DFT results

compound, case, functional, "H···A distance (A = nearest acceptor faced by the defect H, here O) [angstrom]", length of the defect's N-H bond [angstrom]
rutile GeO2, "N substituting for O next to a H interstitial defect, q = 0, point group Cs", RPBE at r2SCAN's lattice, 1.933, 1.025